First-principles data

r2SCAN+rVV10 gives Ba₂GeSe₂S₂ (P2₁/m) a computed energy gap of 2.1 eV.

HSE06 gives Na₃AlF₇ (P-1) a computed energy gap of 3.4 eV.

HSE06 gives YBi₃Te₆ (P2₁/m) a computed energy gap of 1.0 eV.

HSE06 predicts that BaUBr6 (Cc) has a computed energy gap of 3.0 eV.